DFT results

Task: estimate the LDA result for Cl substituting for Se in Pb4SSeTe2 (space group R-3m) (1 in 4) (remark: doubtful).
Answer: energy of substitution -0.44 eV

Task: estimate the r2SCAN result for Pd substituting for Ir (site 3 of 4) in V2IrCoGe2 (space group Pm) (1 in 8).
Answer: energy of substitution 1.24 eV

Task: estimate the SCAN+rVV10 result for the Bi<sub>Ge</sub> defect in Na<sub>2</sub>BeGeSe<sub>4</sub> (space group I-4, tetragonal) (1 in 4) (remark: doubtful: it includes the strain energy of another functional's geometry).
Answer: energy of substitution 1.47 eV

Task: estimate the PBEsol result for the Hf<sub>Sc</sub> defect in Sc-Co compound ScCo (space group Pm-3m, cubic) (1 in 16).
Answer: energy of substitution -0.23 eV